Within r2SCAN+U, Sr$_2$LaCoO$_5$ (space group Pna2$_1$, No. 33) is found to have a highest magnetic moment on any atom of 2.77 μ_B, a μ$_{0M}$ of 0.00 T and a ferromagnetic stabilization energy relative to the lowest competing magnetic order of -6 meV per magnetic atom. Within DFT (r2SCAN), a (102)-oriented surface of VP (space group I4$_1$md, No. 109) is found to have a surface energy per unit area of 2.24 J/m².